Computed values

Al4NiPt [I422, tetragonal] by DFT-r2SCAN (remark: doubtful: it includes the strain energy of another functional's geometry) => energy of formation -0.6 eV/atom